DFT results

r²SCAN+rVV10 gives an Al atom (bonded to 2 C and Cl, and to O of the surface) of intact adsorbed [AlMe2Cl]2 on (101) face of alpha-cristobalite SiO₂ carrying 4.9 hydroxyls per square nanometre as single silanols (at a coverage of 0.61/nm²) (remark: partly dissociated, with a bond stretched by over 18%) a bonded Al–C distance of 1.94 Å, a bonded Al–Cl distance of 2.32 Å, a distance from adsorbate Al to the bonded surface O atom of 1.92 Å and a z coordinate relative to the highest non-hydrogen atom of the slab without adsorbate of 1.7 Å.